r²SCAN+rVV10 run on KSmSe2 in R-3m finished: ΔEf = -2.05 eV/atom